formula & case & functional & remark & ¹¹⁵In nuclear quadrupole coupling constant (C_Q) [MHz] \\
\hline
amorphous InGaZnO4 & In atom (bonded to 6 O; 2.91 Å from the defect) at interstitial H (charge -1; as a hydroxyl; nearest metals Ga at 2.5 Å, In at 2.7 Å, In at 2.9 Å, In at 2.9 Å and Zn at 3.0 Å) & LAK on r²SCAN geometries & such values missed their lab check, which had only other elements; a learned potential made the glass; it may ionize in a larger cell; metals trap two of the electrons, and in HSE06 such forms are almost never as stable as charge +1; includes a lasting rearrangement of the glass & 303 \\